orthorhombic K2Na3Au5H15 (Fmmm, #69) | r2SCAN with independent particles and HSE06's gap | theoretical maximum solar cell efficiency for a film 50 nm thick: 24.9 %